At the r²SCAN level, a (010)-oriented surface of C5A3 (Ca5Al6O14) (terminated by 2 O (out of CaO2), with a half layer of Al2O2, Ca (out of CaO2) and 2 O beneath) shows an E_SS − E_V (filled surface states) of 1.32 eV, an unoccupied surface-state position below the conduction band edge of 0.66 eV and a scalar surface stress ½ Tr f (positive if tensile) of 0.3 N/m.
At the r²SCAN level, a (110)-oriented surface of Ho4NiGa12 (Im-3m, no. 229) (terminated by 2 Ga, with Ho2NiGa2 beneath) shows an E_vac − E_F of 4.38 eV.
According to HSE, a (110)-oriented surface of AgAlSeS (I212121, no. 24) (Se-terminated, with AgAl beneath, from the bulk band edges) has an E_vac − E_VBM of 6.62 eV.
At the r²SCAN+rVV10 level, a (001)-oriented surface of Ba2MnPd3Sb4 (P-4m2, no. 115) (Ba-terminated, with Sb beneath and, on the other side, Pd-terminated, with 2 Sb beneath) shows an average surface energy of 1.03 J m-2 and a mean tensile surface stress averaged over in-plane directions of 0.3 N/m.
According to r²SCAN with HSE06 band edges, Nb_Ti in Zr5Ti7O24 (Pc, no. 7) (Wyck. 2a, frac. coords. 0.35 0.08 0.75) has a number of singly occupied orbitals in the +1 charge state of 0.00 and a number of singly occupied orbitals in the 0 charge state of 1.
According to r²SCAN+rVV10 with HSE06 band edges, S_O in tellurite (TeO2) (8c position, (x, y, z) = (0.21, 0.08, 0.67), growth chemical potentials minimizing the defect's E_form) (remark: further charges may be stable) has a formation energy with the Fermi level at midgap of 1.94 eV.
According to r²SCAN+rVV10 with HSE06 band edges, V_Cd in Cu2CdSiTe2Se2 (Fmm2, no. 42) has an acceptor ionization energy (-/0) of 0.04 eV, a charge-state transition level (-/0) under the CBM of 1.14 eV, a charge-state transition level (2-/-) referenced to the VBM of 0.18 eV and a charge-state transition level (2-/-) under the CBM of 1.00 eV.
According to r²SCAN, a (110)-oriented surface of Ca6In2O (Fm-3m, no. 225) (terminated by a half layer of Ca, with Ca2In2O beneath) has an E_vac − E_F of 2.78 eV.
According to HSE, In vacancy in In3GaP4 (P-43m) has a charge-state transition level (+/3+) referenced to the VBM of 0.37 eV, a charge-state transition level (+/3+) under the CBM of 1.20 eV, a charge-state transition level (3-/+) referenced to the VBM of 1.15 eV and a charge-state transition level (3-/+) under the CBM of 0.42 eV.
At the r²SCAN+rVV10 with HSE06 band edges level, Co on Mg's site in MgCdTeSe (R3m) shows a number of singly occupied orbitals in the 0 charge state of 3 and a number of singly occupied orbitals in the -1 charge state of 2.
According to PBE0, a nearest-neighbor Mg_Si–Ti_Si pair in beta-Si3N4 (P63/m, no. 176) (remark: the host may rearrange around Mg_Si–Ti_Si(+1)) has a charge-state transition level (0/+) referenced to the VBM of 0.54 eV.
According to r²SCAN with HSE06 band edges, La on Ca's site in Sr2CaWO6 (I4/m) (remark: further charges may be stable; The perfect crystal gains by a distortion that a defect or a carrier set off in another calculation, so it is probably unstable at 0 K, and these numbers are for the undistorted form) has a charge-state transition level (+/2+) referenced to the VBM of 1.31 eV, a charge-state transition level (+/2+) under the CBM of 3.22 eV, a charge-state transition level (0/+) referenced to the VBM of 3.58 eV and a donor ionization energy (0/+) of 0.95 eV.
According to RPA+ on HSE06's orbitals, Sr vacancy diffusion in fluorite-type SrF2 (q=-2) (remark: not checked against measurements) has a migration energy for a single jump over the shortest distance (4.09 Å) of 2.29 eV.
At the r²SCAN level, a randomly substituted solid solution of Sr4Ir0.25Pd0.75O6 (R-3c, no. 167) shows a formation enthalpy of -2.46 eV/atom.
At the r²SCAN with HSE06 band edges level, a vanadium substitutional on Mg in MgZnSeS (P3m1, no. 156) (in the growth environment that most promotes this defect) shows a defect formation energy at the valence band maximum (q = +3) of -0.81 eV, a defect formation energy at the valence band maximum (q = +2) of -0.99 eV, a defect formation energy at the valence band maximum (q = +1) of -0.77 eV, a defect formation energy at the valence band maximum (q = 0) of 1.14 eV and a defect formation energy at the valence band maximum (q = -1) of 4.58 eV.
According to r²SCAN+rVV10 with HSE06 band edges, Li_i in Pd3P2S8 (P-3m1, no. 164) (remark: further charges may be stable) has a number of singly occupied orbitals in the +1 charge state of 0.00 and a number of singly occupied orbitals in the 0 charge state of 1.
Measurements on Mo2N (phase not stated) find a work function of 5.33 eV. At the r²SCAN level, a (011)-oriented surface of Mo2N (Pmmn, no. 59) (terminated by N (out of MoN), with Mo (out of MoN) and Mo beneath) shows an E_vac − E_F of 5.12 eV.
According to r²SCAN with HSE06 band edges, Zr_Sc in ScNbO4 (Pnc2, no. 30) (remark: further charges may be stable) has a zero-phonon line for hole capture in charge state 0 of 4.17 eV, a relaxation energy for hole capture in charge state 0 of 0.79 eV, a mean phonon energy ħω for hole capture at q = 0 of 82 meV, a lower limit on the Huang–Rhys factor for hole capture by a center of charge 0 of 9.7, a classical hole capture barrier from the configuration coordinate diagram (initial charge 0) of 3.59 eV and a peak emission energy E_em for hole capture at charge 0 (if radiative) of 3.37 eV.
According to HSE, B on Si's site next to interstitial Li in diamond cubic Si (Fd-3m) has an E_bind for Fermi level at the valence band maximum (isolated defects minus complex) of 0.49 eV, an E_bind for Fermi level in the middle of the gap (isolated defects minus complex) of 0.49 eV, an E_bind for Fermi level at the conduction band minimum (isolated defects minus complex) of 0.49 eV and an E_bind for neutral pair from neutral constituents (isolated defects minus complex) of 1.63 eV.
At the r²SCAN with HSE06 band edges level, Ge_Li in Li2GeO3 (Cmc21, no. 36) (in the growth environment that most promotes this defect) (remark: further charges may be stable) shows a defect formation energy at the valence band maximum (q = +3) of -6.28 eV, a defect formation energy at the valence band maximum (q = +2) of -3.69 eV and a defect formation energy at the valence band maximum (q = +1) of -1.51 eV.
According to r²SCAN, a randomly substituted solid solution of Nb0.75Hf2.25Si2 (P4/mbm, no. 127) has a volume of 17.3 Å^3/atom.
At the HSE level, a (010)-oriented surface of C32H28CaO14PbS4 (C2/m, no. 12) (terminated by 2 O (out of C2O2), with S (out of C2S), 2 H, 2 C (out of C2S), 2 C, 2 H, 2 C (out of C2O2) and 2 C beneath, from the bulk band edges) shows an EA of 4.49 eV.
At the r²SCAN level, a neutral Ba vacancy in BaMo3Se3 (P63/m) (Ba-rich) shows a formation energy E_f of 2.26 eV.
According to r²SCAN+rVV10 with HSE06 band edges, N_Se in BiSe2 (C2/m, no. 12) (Wyckoff site 4i, x = 0.39, y = 0, z = 0.93) has a number of singly occupied orbitals in the +1 charge state of 2, a number of singly occupied orbitals in the 0 charge state of 1 and a number of singly occupied orbitals in the -1 charge state of 0.00.
According to r²SCAN, a (-121)-oriented surface of ScTi9N9 (P-1, no. 2) (ScTi9N9-terminated, with ScTi9N9 beneath) has an outward relaxation of surface N atoms relative to the slab center of 0.05 Å and an outward relaxation of surface Sc atoms relative to the slab center of 0.08 Å.
At the r²SCAN level, Ca2AuN (Cmcm, no. 63) shows a formation enthalpy of -0.92 eV/atom.
According to r²SCAN with HSE06 band edges, N_Se in ullmannite-type IrSbSe (in the growth environment that most promotes this defect) has a defect formation energy at the valence band maximum (q = +3) of 3.38 eV, a defect formation energy at the valence band maximum (q = +2) of 3.62 eV, a defect formation energy at the valence band maximum (q = +1) of 3.62 eV, a defect formation energy at the valence band maximum (q = 0) of 4.03 eV and a defect formation energy at the valence band maximum (q = -1) of 4.72 eV.
At the HSE level, a nearest-neighbor Ba_Hf–V_O pair in monoclinic HfO2 (remark: the host may rearrange around Ba_Hf–v_O(+2); a lower state of Ba_Hf–v_O(+2) may be missing; the host may rearrange around Ba_Hf(0)) shows an E_bind for (Ba_Hf–V_O)•• from Ba_Hf× + V_O•• (isolated defects minus complex) of 1.68 eV.
According to HSE, S_As in SrGa2As2 (P2/m, no. 10) (2n site at (0.24, 0.5, 0.02)) has a charge-state transition level (0/+) referenced to the VBM of 0.83 eV and a donor ionization energy (0/+) of 0.00 eV.
At the r²SCAN+rVV10 level, Ac2GeBr2 (P-3m1, no. 164) shows an exfoliation energy (E_exf) of 12.7 meV/Å², an E_exfol/atom of 47 meV atom⁻¹, an ionization potential (IP) of the isolated layer of 4.71 eV and a χ (monolayer) of 3.93 eV.
At the r²SCAN level, the (110) surface of Ti3WIr2 (Cmmm) (ending in half a plane of Ti over Ir, Ti and W) shows an outward relaxation of surface Ti atoms relative to the slab center of -0.10 Å.
According to r²SCAN, a (11-1)-oriented surface of Ti5NbO12 (C2/m, no. 12) (terminated by 3 O, with Ti2Nb beneath) has an E_vac − E_F of 4.90 eV.